Calculations on an ordered monolayer of the carboxylic acid C9H18O2 (R-COOH → RCOO* + ½ H2, R = octyl) on bare Ti(0001) (3.85 molecules per nm², 2 per cell) with rev-vdW-DF2 (remark: this kind of calculation missed its lab check; r2SCAN+rVV10's magnetism here may be an artefact; a carboxylate has bent over, and binds through its carbon too; without spin, though the layer may be magnetic) yield a d_SAM (top uncoated-surface atom to top adsorbate atom, excl. H) of 9.1 Å.
With rev-vdW-DF2, we obtain for an ordered monolayer of the thiol C11H22S (R-SH → RS* + ½ H2, R = undec-10-enyl) on bare (100)-oriented TiN surface (surface density 3.2 molecules per nm², 2 in each cell) (remark: this kind of calculation missed its lab check) a d_SAM (top uncoated-surface atom to top adsorbate atom, excl. H) of 10.6 Å.
With rev-vdW-DF2, we obtain for an ordered monolayer of the carboxylic acid C13H23F3O2 (R-COOH → RCOO* + H*, R = 12,12,12-trifluorododecyl, H* on a surface anion) on bare AlN(10-10) (2.59 molecules per nm², 2 per cell) (remark: this kind of calculation missed its lab check) a d_SAM (top uncoated-surface atom to top adsorbate atom, excl. H) of 10.9 Å.
With rev-vdW-DF2, we obtain for an ordered monolayer of the carboxylic acid C12H25NO2 (R-COOH → RCOO* + H*, R = 11-aminoundecyl, H* on a surface anion) on bare (001)-oriented monoclinic WO3 surface (surface density 3.69 molecules per nm², 2 in each cell) (remark: this kind of calculation missed its lab check; protons moved, so the layer isn't quite the equation's product) a d_SAM (top uncoated-surface atom to top adsorbate atom, excl. H) of 11.0 Å.
Calculations on an ordered monolayer of the thiol C4H10S (R-SH → RS* + ½ H2, R = butyl) on bare (110)-oriented RuAl surface (surface density 3.19 molecules per nm², 2 in each cell) with rev-vdW-DF2 (remark: this kind of calculation missed its lab check; r2SCAN+rVV10's magnetism here may be an artefact) yield a d_SAM (top uncoated-surface atom to top adsorbate atom, excl. H) of 4.7 Å.
With rev-vdW-DF2, we obtain for an ordered monolayer of the amine C8H19N (R-NH2 → RNH2*, R = octyl) on uncoated beta-Ga2O3(010) (surface density 4.37 molecules per nm², 3 in each cell) (remark: this kind of calculation missed its lab check; includes a rearrangement of the surface) a d_SAM (top uncoated-surface atom to top adsorbate atom, excl. H) of 9.5 Å.
With rev-vdW-DF2, we obtain for an ordered monolayer of the phosphonic acid C4H11O3P (R-PO(OH)2 → RPO3H* + ½ H2, R = butyl) on bare (100)-oriented ZrN surface (surface density 3.82 molecules per nm², 2 in each cell) (remark: this kind of calculation missed its lab check) a d_SAM (top uncoated-surface atom to top adsorbate atom, excl. H) of 6.3 Å.
With rev-vdW-DF2, we obtain for an ordered monolayer of the silanetriol C12H28O3Si (O-H* + R-Si(OH)3 → O-Si(OH)2R* + H2O, R = dodecyl) on m-HfO2(001) (hydroxylated, 7.6 bridging OH per nm²) (surface density 3.79 molecules per nm², 1 in each cell) (remark: this kind of calculation missed its lab check; the silanes aren't cross-linked) a d_SAM (top uncoated-surface atom to top adsorbate atom, excl. H) of 12.0 Å.